Y3In (space group P63/mmc), (10-12) surface / DFT (PBEsol) / work function: 3.2 eV
B19 VPt(011) surface (space group Pmma) / r2SCAN meta-GGA / work function: 4.6 eV
ScCd3 (space group P63/mmc), (21-30) surface / r2SCAN meta-GGA / work function: 4.1 eV
Pt$_{2}$Te$_{3}$(0001) surface (space group R-3m) / r²SCAN+rVV10 / work function: 4.7 eV
Ca$_{2}$Pt$_{4}$Zn$_{3}$(130) surface (space group Cmce) / r2SCAN meta-GGA / work function: 3.8 eV
Hf3GeN (space group Cmcm), (130) surface / r2SCAN meta-GGA / work function: 3.9 eV
Zr$_{5}$Sb$_{3}$P(21-30) surface (space group P6$_{3}$/mcm) / r2SCAN meta-GGA / work function: 4.0 eV
Hf$_{2}$O(11-22) surface (space group P-31m) / r²SCAN+rVV10 / work function: 3.5 eV
ZrAuGa$_{2}$(101) surface (space group P4/mmm) / r2SCAN meta-GGA / work function: 4.4 eV
Ni$_{5}$B$_{2}$(111) surface (space group C2/c), without spin polarization / r2SCAN meta-GGA / work function: 4.6 eV
Sc$_{2}$MnNi$_{3}$(10-12) surface (space group P6$_{3}$/mmc) / r2SCAN meta-GGA / work function: 3.4 eV
TiW2Re (space group F-43m), (210) surface / r2SCAN meta-GGA / work function: 4.2 eV